First-principles data

Within PBEsol ΔSCF on r2SCAN geometries, the As-Sb pair (As_Ge–Sb_Ge) in Ge (germanium) (at the measured lattice, charge 0, atom: Ge with 1 As at 2.43 Å and 3 Ge at 2.45 to 2.46 Å, 2.4 Å from the defect) (remark: such values missed their lab check; one k-point can split like atoms by about 0.3 eV) is found to have a ΔE_B(Ge 2p) relative to the perfect crystal of 0.03 eV.